First-principles data

With transition-state theory on r2SCAN+rVV10, we obtain for the ligand transfer F* + B(CH3)3 → CH3* + BF(CH3)2, which hands CH3 to a top Si atom (originally bonded to 3 O and 1 F) on α-cristobalite SiO2(101) with 4.9 F per nm² (1.63 nm² cell) (remark: this method missed its lab check on barriers) a base-10 logarithm of the forward rate per unoccupied site in s⁻¹, from the gas at 1 Torr, 150 °C of -19.6, a base-10 logarithm of the forward rate per unoccupied site in s⁻¹, from the gas at 1 Torr, 250 °C of -16.0, a base-10 logarithm of the forward rate per unoccupied site in s⁻¹, from the gas at 1 Torr, 350 °C of -13.5, a lg(k/s⁻¹) at 150 °C, reactant already adsorbed of -11.5, a lg(k/s⁻¹) at 250 °C, reactant already adsorbed of -7.4 and a lg(k/s⁻¹) at 350 °C, reactant already adsorbed of -4.6.